First-principles data

CuAgIn$_{2}$S$_{2}$Se$_{2}$ (P1) | LAK (remark: doubtful: it includes the strain energy of another functional's geometry) | excess enthalpy over a mechanical mixture of Cc AgInSSe and Cc CuInSSe: 6.631 meV per atom